Calculated properties

PET-MAD-S 1.6 (machine-learned potential) predicts that cubic AlNbO4 (Fd-3m, cubic) has a cell volume per atom of 12.2 Å3/atom.

rVV10 gives monoclinic TaSeS (Cm, monoclinic) a density of electronic states g(E) within roughly 0.4 eV on either side of the Fermi level of 0.496 states/eV per atom.

MACE-MPA-0 (machine-learned potential) gives L12 PtCo3 an isotropic Poisson ratio (VRH) of 0.273, a longitudinal wave velocity of the polycrystalline aggregate of 5.424 km/s, a polycrystalline shear wave velocity of 3.030 km/s and a Debye temperature derived from elastic moduli of 435.5 K.

DFT-HSE06 predicts that rhombohedral KEuO2 (R-3m, rhombohedral) has a total magnetic moment per atom of 1.50 μ_B/atom.

EAM (force field) gives tetragonal Fe3Pt4Ni (I4/mmm, tetragonal) a cell volume per atom of 12.8 Å3/atom.

r2SCAN+SOC gives orthorhombic Ag2In (Cmcm, orthorhombic) (remark: doubtful: it includes the strain energy of another functional's geometry) a formation energy of -0.05 eV atom⁻¹.

DFT (LDA) predicts that tetragonal Ba2ZrNbO6 (P4/mmm, tetragonal) (1 + 1 superlattice) has a density of electronic states g(E) within roughly 0.4 eV on either side of the Fermi level of 0.239 states/eV per atom.

DFT-PBEsol predicts that tetragonal Ba2SnPbO6 (P4/mmm, tetragonal) (2 + 2 superlattice) has a formation energy of -2.02 eV atom⁻¹.

mBJ predicts that trigonal CaSn2S3 (P-3m1, trigonal) has a conduction-band effective mass of 0.31 m0.

DFT-r2SCAN gives tetragonal CaCoSn (P4/nmm, tetragonal) a total magnetic moment per atom of 0.43 μ_B/atom.

r2SCAN+rVV10 gives a two-dimensional (2D) nanosheet of SnZnS2 (two layers, parallel, S over S) (remark: doubtful) a work function Φ of 3.31 eV.

vdW-DF2 predicts that orthorhombic Hf2ZrScNb4 (Cmm2, orthorhombic) (1 + 1 superlattice) has a density of electronic states g(E) within roughly 0.4 eV on either side of the Fermi level of 1.637 states/eV per atom.

Experiment gives Bi2O3 (monoclinic, P21/c) a formation enthalpy of -574 kJ/mol (298 K). DFT-r2SCAN gives Bi2O3 (P-3m1) a formation energy of -1.22 eV atom⁻¹.

HSE06+D3 predicts that a two-dimensional (2D) nanosheet of Te2As2S (two layers, parallel, Te over As) has a calculated minimum direct energy gap of 1.319 eV and a binding energy per unit area between the two layers of 0.246 J/m².

DFT-r2SCAN predicts that monoclinic Cd2C3 (C2/m, monoclinic) has an E_onset (α = 10 μm⁻¹) of 2.720 eV, a reflectance (589 nm) of 24.44 %, a n(589 nm) of 2.941, an extinction coefficient at 589 nm of 0.197, a n(193 nm) of 1.728 and an extinction coefficient at 193 nm of 1.173.

DFT-r2SCAN predicts that NiPdB (P4/mbm) (1 + 1 superlattice) has a density of 9.520 g/cm^3, a ⟨d_NN⟩ of 2.116 Å, a unit cell dimension a of 5.195 Å, a cell length c of 4.548 Å, a mean Ni–neighbor distance (15 nearest neighbors) of 2.578 Å and a mean Pd–neighbor distance (15 nearest neighbors) of 2.630 Å.

DFT-HSE06 gives orthorhombic Pt2Pd2Ni2AlGa (Pmmm, orthorhombic) (1 + 1 superlattice) a calculated energy band gap of 0.00 eV.

N12 gives Y2Si3Ge3 (C2/m) (2 + 2 superlattice) a formation energy of -0.51 eV atom⁻¹.

Experiment gives FeCo2Al (Fm-3m) a = 5.73 Å (bulk). DFT-r2SCAN gives FeCo2Al (Fm-3m) a density of 7.368 g/cm^3, a ⟨d_NN⟩ of 2.449 Å, a unit cell dimension a of 5.656 Å and a mean Al–neighbor distance (8 nearest neighbors) of 2.449 Å.

PET-OMat-S (machine-learned potential) predicts that trigonal SnPbMg2Se2Te2 (P3m1, trigonal) (1 + 1 superlattice) has a Hill shear modulus of 8.44 GPa, a Young's modulus (Voigt–Reuss–Hill average) of 22.90 GPa, a max. Γ phonon freq. (computed cell) of 257.0 cm-1, an isotropic Poisson ratio (VRH) of 0.357, a longitudinal wave velocity of the polycrystalline aggregate of 2.756 km/s and a polycrystalline shear wave velocity of 1.300 km/s.

PBE0 gives tetragonal Al2Te3 (I41md, tetragonal) a median photon energy hν for optical transitions of 6.187 eV.

BLYP predicts that InBiSe2 (R-3m) has a formation energy of -0.48 eV atom⁻¹.

DFT-HSE06 gives BaCaCuZn4Ge3 (Pmm2) (1 + 1 superlattice) a density of electronic states g(E) within roughly 0.4 eV on either side of the Fermi level of 0.276 states/eV per atom.

DFT-PBEsol gives monoclinic Cs2AuCuTe2 (C2/m, monoclinic) a Hill shear modulus of 4.62 GPa, a Young's modulus (Voigt–Reuss–Hill average) of 12.36 GPa, a max. Γ phonon freq. (computed cell) of 271.0 cm-1, an isotropic Poisson ratio (VRH) of 0.337, a longitudinal wave velocity of the polycrystalline aggregate of 1.904 km/s and a polycrystalline shear wave velocity of 0.944 km/s.

DFT-r2SCAN predicts that Ta6FeRu (C2/m) (2 + 2 superlattice) has a formation energy of -0.07 eV atom⁻¹.

PET-OMat-S (machine-learned potential) predicts that tetragonal IrRh2Al3 (P4/mmm, tetragonal) has a bulk elastic modulus of 201 GPa.

PBEsol+DMFT predicts that trigonal TaNbTe4 (P3m1, trigonal) (2 + 2 superlattice) has a maximum long-time d-shell magnetic moment in the paramagnetic phase of 0.315 μ_B, a largest instantaneous d-shell moment m_inst of 1.761 μ_B and a m*/m_band of 1.099.

TPSS gives tetragonal Zr2WGe2 (P4/mbm, tetragonal) (remark: doubtful: it includes the strain energy of another functional's geometry) a formation energy of -0.66 eV atom⁻¹.

TASK gives cubic Ca3MgN (Pm-3m, cubic) a density of electronic states g(E) within roughly 0.4 eV on either side of the Fermi level of 0.527 states/eV per atom.

DFT-r2SCAN predicts that tetragonal Ba2MgZnN (P4/mmm, tetragonal) has a unit cell dimension a of 5.787 Å, a cell length c of 4.118 Å, a density of 4.556 g/cm^3, a ⟨d_NN⟩ of 2.691 Å and a mean Ba–neighbor distance (2 nearest neighbors) of 2.894 Å.

DFT-PBEsol gives tetragonal LaScAl2O6 (P4/mmm, tetragonal) (2 + 2 superlattice) a formation energy of -3.21 eV atom⁻¹.

DFT-r2SCAN gives monoclinic Y6AsPTe4 (P2/m, monoclinic) (1 + 1 superlattice) a density of electronic states g(E) within roughly 0.4 eV on either side of the Fermi level of 0.476 states/eV per atom.